DFT results

Crystal & Space group & Case & Functional & Remark & Result \\
\hline
wurtzite beryllium oxide & - & H substitutional on O & G0W0@r2SCAN + r2SCAN relaxation energies & the carriers may be the host's own; the host's gap may be too narrow; not converged with the cell's size; not checked against measurements & transition level above valence band (+1/-1) 8.07 eV \\
β-silicon nitride & - & Si-on-N antisite defect, N site in a shell of 3 Si, mean radius 1.74 Å, charge states 0 and -1 with net moments of 1 μB and 0 μB respectively, the 0 state being metastable & HSE06 & one charge is never the lowest (negative U) & transition level above valence band (0/-1) 2.48 eV; transition level below conduction band (0/-1) 3.28 eV \\
rhombohedral ordered PbZr$_{0.5}$Ti$_{0.5}$O$_{3}$ & R3m, #160 & interstitial Ru atom & HSE06 & a lower state may be missing; less sure for a partly filled d or f shell; a charge may not be stable; the host's gap is unsure; this method missed its lab check & transition level above valence band (+4/+3) 1.22 eV; transition level below conduction band (+4/+3) 2.71 eV; transition level above valence band (+3/+2) 1.41 eV; transition level below conduction band (+3/+2) 2.52 eV \\
Zn_Mo in free-standing monolayer 2H-MoS$_{2}$ & - & - & r2SCAN+rVV10 with spin–orbit coupling & its spin or shape changed in this method; such values missed their lab check & transition level above valence band (-1/-2) 2.06 eV; transition level below conduction band (-1/-2) -0.33 eV; transition level relative to the vacuum level (-1/-2) -4.07 eV \\
monoclinic gallium(III) oxide & - & Tc substitutional on Ga, at the Ga site with 6 O neighbors (average distance 2.00 Å), spin moment 2 μB in the +2 charge state and 3 μB in the +1 charge state & HISS & this method missed its lab check & transition level above valence band (+2/+1) 1.09 eV; transition level below conduction band (+2/+1) 4.30 eV \\
In on Sn's site in free-standing monolayer SnS (puckered) & - & - & r2SCAN+rVV10 with spin–orbit coupling & one charge is never the lowest in HSE06 (negative U); such values missed their lab check & transition level above valence band (+1/0) 0.73 eV; transition level below conduction band (+1/0) 1.06 eV; transition level relative to the vacuum level (+1/0) -4.23 eV; transition level above valence band (0/-1) 0.82 eV; transition level below conduction band (0/-1) 0.97 eV; transition level relative to the vacuum level (0/-1) -4.14 eV \\
monoclinic hafnia & - & Ca substitutional on Hf, total spin moment of 0 μB in the 0 charge state and 1 μB in the -1 charge state, with a metastable structure in the -1 charge state & r2SCAN & one charge is never the lowest (negative U); this method missed its lab check & transition level above valence band (0/-1) 0.52 eV; transition level below conduction band (0/-1) 4.07 eV \\
free-standing BiOCl monolayer with Bi at the O site & - & - & r2SCAN+rVV10 with spin–orbit coupling & such values missed their lab check & transition level above valence band (-1/-2) 3.19 eV; transition level below conduction band (-1/-2) -0.34 eV; transition level relative to the vacuum level (-1/-2) -4.55 eV \\
wurtzite aluminum nitride & P6$_{3}$mc, #186 & defect pair of a vacant N site and an interstitial H atom, ground-state configuration in each charge state & HSE06 & not checked against measurements & transition level above valence band (0/-1) 4.77 eV; pressure coefficient of the transition level's height above the valence band (0/-1) 7 meV/GPa; pressure coefficient of the transition level's depth below the conduction band (0/-1) 37 meV/GPa \\
4% biaxially tensile-strained free-standing ML 2H-WSe$_{2}$ containing one C_Se defect & - & - & dielectric-dependent range-separated hybrid r2SCAN & such values missed their lab check & transition level above valence band (0/-1) 1.57 eV; transition level below conduction band (0/-1) 0.39 eV; transition level relative to the vacuum level (0/-1) -4.28 eV \\
Cu_i in amorphous Ta$_{3}$N$_{5}$ & - & ensemble mean over amorphous models, lowest-energy site in each & r2SCAN & not checked against measurements; a learned potential made the glass & transition level above valence band (+2/+1) 0.47 eV \\
ferroelectric lithium tantalate & R3c, #161 & interstitial W atom & DD-RSH-CAM & a lower state may be missing; spin-orbit coupling matters here, and is left out; less sure for a partly filled d or f shell; an unsure finite-size correction; the guest may have taken a host atom's site; this method missed its lab check & transition level above valence band (+6/+5) 3.75 eV; transition level below conduction band (+6/+5) 2.88 eV \\